When the recoil ejection of H from the surface of hydrogen-terminated Si0.5Ge0.5 (100)-(2×1) with singly capped dimer atoms, modified by adding 4.9 × 10¹⁴ cm⁻² of HF (1.22 nm² slab at 0 K, H launched at 3.967 eV along the outward normal from 0.91 Å below the top atom, 1 bond to substrate Ge, single run) is calculated with r2SCAN molecular dynamics, the F_restoring on H at t = 2 fs is 2.11 eV/Å, the F_restoring on H at t = 4.31 fs is 2.54 eV/Å, the F_restoring on H at t = 7.27 fs is 1.49 eV/Å, the F_restoring on H at t = 11.77 fs is 0.66 eV/Å and the F_restoring on H at t = 17.25 fs is 0.26 eV/Å.

We ran r2SCAN molecular dynamics on the recoil ejection of H from the surface of HF-modified Ge(100) (3.1 HF nm⁻² added to the bare p(2×2) buckled-dimer surface) (1.28 nm² slab at 0 K, H launched at 3.308 eV along the outward normal from 0.12 Å below the top atom, 1 bond to substrate Ge, single run) and found that its F_restoring on H at t = 2.27 fs is 2.78 eV/Å, its F_restoring on H at t = 5.34 fs is 1.68 eV/Å, its F_restoring on H at t = 9.99 fs is 0.67 eV/Å and its F_restoring on H at t = 16.6 fs is 0.24 eV/Å.